{"compound": "gas-phase formation of MoF4I and SiH2FI from MoF5 and SiH2I2 via ligand exchange", "method": "ωB97M-V//ωB97X-D3(BJ)", "remark": "not checked against measurements", "activation enthalpy at 298 K (from separated reactants, doublet path) [kJ/mol]": 10.3}
{"compound": "monoclinic O2Zr", "system": "nearest-neighbor Nb_Zr–Ge_Zr pair, in the q = +1 charge state", "method": "r²SCAN", "remark": "such values missed their lab check", "initial-state O 1s binding-energy shift from the perfect crystal (one atom 3.0 Å from the defect's centre, the lower in value of 2 sorts there) [eV]": 0.36, "initial-state O 1s binding-energy shift from the perfect crystal (one atom 3.0 Å from the defect's centre, the higher in value of 2 sorts there) [eV]": 0.52, "initial-state O 1s binding-energy shift from the perfect crystal (one atom 3.1 Å from the defect's centre) [eV]": 0.35, "initial-state O 1s binding-energy shift from the perfect crystal (one atom 3.2 Å from the defect's centre) [eV]": 0.28, "initial-state O 1s binding-energy shift from the perfect crystal (one atom 3.8 Å from the defect's centre, the lower in value of 2 sorts there) [eV]": 0.13, "initial-state O 1s binding-energy shift from the perfect crystal (one atom 3.8 Å from the defect's centre, the higher in value of 2 sorts there) [eV]": 0.42}
{"compound": "bcc Fe", "space_group": "Im-3m", "system": "Cd on Fe's site", "method": "RPBE", "local moment on the solute [μB]": 0.0, "change in the total moment from the defect [μB]": -1.1}
{"compound": "otherwise unpassivated InN(11-20) surface", "system": "reaction C2H5* + H* → C2H6(g) (recombinative desorption) at two bonded surface atoms (In-C2H5 and N-H), 1.40 nm² surface cell", "method": "RPBE//r²SCAN+rVV10", "remark": "r2SCAN+rVV10 missed its lab check on barriers", "activation barrier [eV]": 1.70, "reverse barrier (from an intermediate) [eV]": 1.48}
{"compound": "(101) surface of α-cristobalite SiO2 with 4.9 Q³ silanols/nm²", "system": "band of the symmetric C-H stretch of CH2 bonded to two C (mixed with the C-H stretch of CH bonded to two C and Ir; the higher in wavenumber of 2 such; 2 modes per cell) at the reacting site after the step O-H* + Ir(EtCp)(cod) → O-Ir(cod)* + EtCpH (cod = 1,5-cyclooctadiene), cell area 1.6 nm²", "method": "rev-vdW-DF2", "remark": "not checked against measurements; the product may have lower forms", "infrared intensity (per cell, field normal to the surface) [km/mol]": 36}
{"compound": "low-k organosilicate glass (SiCOH) with a 1:1 CH3:Si ratio (Si22C22O33H66 supercell)", "system": "reaction Si-CH3 + CH3OH → Si-OCH3 + CH4 of one molecule with one Si-CH3 bond, attack on Si bonded to 3 O and 1 C, cleaving one typical 1.84 Å bond to C that carries 3 H and 1 Si, at 110°, 111° and 113° to that bond", "method": "rev-vdW-DF2 on r²SCAN+rVV10 geometries", "remark": "not checked against measurements; the glass is a bond-switching model", "energy of the molecule beside the bond before it reacts (relative to the free gas and the empty glass) [eV]": -0.13}
{"compound": "reaction NiCp(NO)* → Ni(NO)* + (Cp)* on Si-terminated NiSi2(111) precovered with 5.2 I per nm²", "system": "surface cell area 1.15 nm²", "method": "RPBE//rev-vdW-DF2", "remark": "an adsorbed state may be short-lived; the reactant is unbound in this method, so this means little", "activation barrier from the adsorbed reactant [eV]": 0.71}
{"compound": "B-for-Si substitution at the CSL interface of tetragonal MoSi2(110) and TiN(111) (N-terminated)", "system": "Γ = 1/0.71 atoms/nm², 4:9 interface supercell, twisted by 0.1°, TiN lattice strained 0.9% and 0.6%", "method": "r²SCAN", "remark": "not checked against measurements; an idealized interface, with no sites tried inside the TiN; the fracture surfaces are metastable", "free-surface segregation energy from a substitutional site in bulk MoSi2 (negative if bound) (solute on the MoSi2 fracture surface) [eV]": -0.95}
{"compound": "H stripping from AlH3(N(CH3)3)* to AlH2(N(CH3)3)* + H* on Ir(111) precovered with 6.8 Cl per nm²", "system": "surface cell area 1.03 nm²", "method": "RPBE//rev-vdW-DF2", "remark": "the saddle has no imaginary mode on a rigid slab; the clean surface's value is doubtful", "energy of the transition state less that on the clean surface, both relative to the gas [eV]": 0.03}
{"compound": "Al(CH3)2Cl(a) → Al(CH3)Cl(a) + CH3(a) on Al-terminated Al3Ti(110) with 3.6 adsorbed CH3CH(CH3)O per nm²", "system": "surface cell area 1.4 nm²", "method": "harmonic transition-state theory on r²SCAN+rVV10//rev-vdW-DF2", "remark": "the same calculation in rev-vdW-DF2 missed its lab check on clean surfaces' barriers; the layer rearranges into a higher form than its reference, and a lower one may exist; an adsorbed state may be short-lived; no saddle, and the path may rise further; may be too fast, as any rise to the separated fragments isn't counted", "log10 of the forward rate constant in s⁻¹ (200 °C)": 7.9, "log10 of the forward rate constant in s⁻¹ (300 °C)": 8.5, "log10 of the forward rate constant in s⁻¹ (400 °C)": 8.9}
{"compound": "GaP (F-43m) with Te on 3.12% of the P sites (7.7×10²⁰ cm⁻³)", "system": "periodic array of neutral dopants, at the undoped r2SCAN lattice, no spin-orbit coupling", "method": "r²SCAN", "remark": "not checked against measurements", "band velocity relative to the undoped band's (corrected for the array's band folding, at the Fermi surface)": 1.01, "spectral weight kept by the unfolded band (at the Fermi surface) [%]": 92, "share of the band on Te (at the Fermi surface) [%]": 2.6, "share of the band on the replaced atom before doping (at the Fermi surface) [%]": 1.2}
{"compound": "amorphous GaZnO_x (Ga/Zn = 1/2)", "system": "Zn atom (bonded to 4 O; 2.96 Å from the defect) at an O vacancy holding one H (charge -1; as H on metal; the missing O was bonded to 1 Ga and 3 Zn; nearest metals Zn at 1.3 Å, Ga at 1.7 Å, Zn at 2.0 Å, Zn at 2.1 Å and Zn at 3.2 Å)", "method": "r²SCAN", "remark": "such values missed their lab check; a learned potential made the glass; it may ionize in a larger cell; metals trap two of the electrons, and in HSE06 such forms are almost never as stable as charge +1", "quadrupole coupling C_Q of ⁶⁷Zn [MHz]": -25.5, "field-gradient asymmetry η": 0.51}
{"compound": "hydroxylated rutile SnO2(110), with 4.7 terminal OH and 4.7 bridging OH per nm²", "system": "C atom (in CH3O3S; bonded to 3 H and S) of the adsorbed product of the step OH* + MeSO3H → O3SMe* + H2O, coverage 0.78 per nm²", "method": "r²SCAN on r²SCAN+rVV10 geometries", "remark": "the product may have lower forms", "Bader charge of C (ground state) [e]": -0.18, "Bader charge of C (with the core hole, counting its charge) [e]": -1.22, "adsorbate's gain of Bader electrons with the core hole (which overstates the charge transfer)": 0.12}
{"compound": "3C-SiC crystal (F-43m) with 1.5×10²¹ oxygen atoms per cubic centimeter incorporated on 3.12% of its carbon sites", "system": "neutral dopants in a periodic supercell, lattice constants fixed at the undoped r2SCAN values, 3m site symmetry, without SOC", "method": "HSE06 on r²SCAN geometries", "remark": "not checked against measurements; another form is close in energy, and other methods may prefer it", "Fermi level above the conduction band edge (undoped host with as many electrons in jellium) [eV]": 1.010}
{"compound": "Se-substituted AlN (P63mc, N-site dopant fraction 6.25%, dopant concentration 3.0×10²¹ cm⁻³)", "system": "without spin-orbit coupling, periodic arrangement of neutral dopant atoms, undoped bulk r2SCAN cell dimensions", "method": "TASK on r²SCAN geometries", "remark": "not checked against measurements; the structure may be peculiar to so small a cell; the conduction band edge is ill-defined", "shift on doping of the lowest level into which the conduction band edge splits (minority spin) [eV]": -0.819, "spectral weight of the lowest level into which the conduction band edge splits (minority spin) [%]": 39, "shift on doping of the second-lowest level into which the conduction band edge splits (minority spin) [eV]": 0.564, "spectral weight of the second-lowest level into which the conduction band edge splits (minority spin) [%]": 47}
{"compound": "amorphous GaZnO_x (Ga/Zn = 1/1)", "system": "Zn atom (bonded to 3 O; to 4 O without the defect; 1.82 Å from the defect) at an O vacancy (charge 0; the missing O was bonded to 4 Zn; nearest metals Zn at 1.8 Å, Zn at 1.8 Å, Zn at 1.9 Å, Zn at 3.0 Å and Ga at 3.3 Å)", "method": "r²SCAN", "remark": "such values missed their lab check; a learned potential made the glass", "quadrupole coupling C_Q of ⁶⁷Zn [MHz]": 23.2, "field-gradient asymmetry η": 0.82}
{"compound": "wet-etch reaction in which liquid water breaks the Ge-Ge bond of germanium modeled as a Ge(OH)2F-GeH3 cluster", "system": "associative pathway in pure water, 3 extra explicit H2O", "method": "B3LYP-D4/C-PCM", "remark": "this method missed its lab check; ωB97M-V's barriers for Ge and SiGe are far above those from measured etch rates", "Gibbs energy rise at 25 °C (between the two points that set ωB97M-V's barrier) [kJ/mol]": 177.7}
{"compound": "a-SiC:H (42 at.% H, Si40C44H60)", "system": "reaction Si-Si + H2S → Si-SH + H-Si of one molecule with one Si-Si bond, for the bond that gave the lowest TS in the search", "method": "r²SCAN+rVV10", "remark": "barely checked against measurements; the glass is a bond-switching model; probably about 0.2 eV too low, to judge by coupled cluster on molecules", "activation barrier (from the molecule's lowest state beside the bond) [eV]": 1.18}
{"compound": "wurtzite AlN", "space_group": "P63mc", "system": "Na on Al's site, charge 0, spin 1, about Cs symmetry, nucleus: Al with 4 N at 1.87 to 1.91 Å, 1.91 Å from the atom with the most spin, mean of 2 alike", "method": "DD-PBE0 on HSE06 geometries", "quadrupole coupling eQVzz/h of ²⁷Al [MHz]": 6.31, "net spin on the atom (in its Voronoi cell) [electrons]": 0.000}
{"compound": "nitrogen on the oxygen site with added hydrogen near the interface of a-HfO2 on a-In3GaZn2O8", "system": "0.5 Å deep in a-In3GaZn2O8, measured from interface 1", "method": "HISS", "remark": "one site in one model; includes a wider rearrangement of the stack; the passivant doesn't stay bonded at the defect; not checked against measurements", "passivation reaction energy (negative if exothermic) exchanging atoms with H2 molecules (Fermi level at mid-gap of amorphous In3GaZn2O8) [eV]": -1.25}
{"compound": "amorphous In-Ga-Zn oxide (In:Ga:Zn = 3:1:1)", "system": "O atom (bonded to 3 In; 2.76 Å from the defect) at an O vacancy (charge 0; the missing O was bonded to 1 In and 2 Ga; nearest metals In at 1.4 Å, Ga at 1.8 Å, Ga at 2.3 Å, In at 3.5 Å and In at 3.5 Å)", "method": "r²SCAN", "remark": "such values missed their lab check; a learned potential made the glass; it may ionize in a larger cell", "quadrupole coupling C_Q of ¹⁷O [MHz]": 4.21, "field-gradient asymmetry η": 0.55}
{"compound": "glassy LaAlO3", "system": "reaction Al-O + NH3 → Al-NH2 + H-O of one molecule with one Al-O bond, at one typical 1.79 Å bond of the attacked AlO4 unit, leaving O shared by 2 Al and 1 La, its other bonds at 93° and 126° to this one", "method": "r²SCAN+rVV10", "remark": "a learned potential made the glass; other bonds change too; includes a lasting rearrangement of the glass", "zero-point correction to the energy of the molecule beside the bond before it reacts (relative to the free gas and the empty glass) [eV]": 0.12}
{"compound": "aqueous-phase hydrolysis of the Sn-O linkage by water in the Sn(OH)3-OSn(OH)3 cluster representing SnO2", "system": "6 extra explicit H2O, pure water, hydrolysis reaction", "method": "ωB97M-V/SMD//B3LYP-D4", "remark": "this method missed its lab check; a structure keeps a stray imaginary mode; includes the metal's uptake of water; the metal may hold too few waters; forms with a further bridge, which can be much lower, were left out", "electronic energy of the reactant complex relative to the separated reactants [kJ/mol]": -198.1}
{"compound": "α-Al2O3(0001) (hydroxylated, bridging OH: 15.3 nm⁻²)", "system": "band of the twist of CH2 bonded to two C (one mode per cell) at the reacting site after the step O-H* + Si(nPr)Cl3 → O-Si(nPr)Cl2* + HCl, cell area 1.4 nm²", "method": "GGA-PBEsol", "remark": "not checked against measurements; the product may have lower forms; rough, from few k-points", "infrared intensity (per cell, summed over both in-plane directions) [km/mol]": 1.8}
{"compound": "reaction Ti(cyclo[CCHCHCHCH])(CH3)2(Cp)* → Ti(CH3)2(Cp)* + cyclo[CCHCHCHCH]* on Si/Ti-terminated Ti5Si3(0001)", "method": "RPBE//rev-vdW-DF2", "remark": "the program warned about an electronic state; an adsorbate's ring lies on the surface, and has nearly left its metal", "activation barrier from the adsorbed reactant [eV]": 1.15}
{"compound": "bare Rh(111) slab", "system": "surface Rh atom (bonded to 9 Rh, and to C of the adsorbate; 0.1 Å above the adsorbate-free surface's top heavy atom) beside the adsorbed product of the step OMe* → O* + CH3* (earlier: OMe is adsorbed alone), coverage 1.01 × 10¹⁴ cm⁻²", "method": "r²SCAN+rVV10", "remark": "the product may have lower forms", "shortest bond length Rh-Rh [Å]": 2.65, "longest bond length Rh-Rh [Å]": 2.74, "bond length Rh-C (to the adsorbate) [Å]": 2.10}
{"compound": "β-Ga2O3", "space_group": "C2/m", "system": "nearest-neighbor F_O–Ca_Ga pair, charge +1, spin 1/2, on the O site with 3 Ga at a mean 1.91 Å and the Ga site with 6 O at a mean 2.00 Å, about C1 symmetry, nucleus: Ca with 5 O at 2.13 to 2.31 Å and 1 F at 2.24 Å, part of the defect, 2.31 Å from the atom with the most spin", "method": "r²SCAN on HSE06 geometries", "quadrupole coupling eQVzz/h of ⁴³Ca [MHz]": 4.19, "net spin on the atom (in its Voronoi cell) [electrons]": -0.003}
{"compound": "the reaction Ta(CH3)3Cl2* → Ta(CH2)(CH3)2Cl2* + H* on Si-terminated TaSi2(10-12) precovered with 6.5 CH3 per nm²", "system": "1.53 nm² cell", "method": "RPBE//rev-vdW-DF2", "remark": "the surface itself rearranges; the layer rearranges into a higher form than its reference, and a lower one may exist; a lower path, on which other bonds change too, may exist", "energy of the transition state relative to the gas-phase reactant [eV]": 4.30}
{"compound": "near-interface N dangling bond back-bonded to two Si for Si3N4 on polar GaN faces", "system": "N-face (000-1) GaN/a-Si3N4 interface 2, 4.6 Å into the Si3N4", "method": "r²SCAN", "remark": "one site in one model; shallow levels aren't counted", "stable charge with the Fermi level at the VBM of GaN [e]": 0.00, "stable charge with the Fermi level at the CBM of GaN [e]": -1}
{"compound": "pristine Si(100) in the p(2×2) asymmetric-dimer structure", "system": "band of the symmetric N-C stretch of CH3 bonded to N (mixed with the rock of CH3 bonded to N; the higher in wavenumber of 2 such; 2 modes per cell) at the reacting site after the step HfCp(NMe2)3 → Hf(C5H5)(NMe2)2* + NMe2*, cell area 1.2 nm²", "method": "GGA-PBEsol", "remark": "not checked against measurements; the product may have lower forms; rough, from few k-points", "infrared intensity (per cell, summed over both in-plane directions) [km/mol]": 160}
{"compound": "Zn-Ge codoped zincblende AlN with 8.33% and 8.33% of the cations replaced, respectively", "system": "zero pressure, one Al40Zn4Ge4N48 SQS", "method": "HSE06 on r²SCAN+rVV10 geometries", "remark": "not checked against measurements", "energy relative to the wurtzite phase [meV per formula unit]": 20.6}
{"compound": "zincblende Si0.5Ge0.5", "space_group": "F-43m", "system": "nearest-neighbor V_Si–B_Si pair, alloy with ordered site occupancy, spin-only moment 2 μ_B at charge state -1, 1 μ_B at charge state -2", "method": "HSE", "remark": "the spin is unsure; the pair isn't bound at some charges; from an extrapolated curve; such barriers missed their lab check, and real ones can be far lower", "classical capture barrier from the configuration-coordinate curves (hole capture at charge -2) [eV]": 0.47}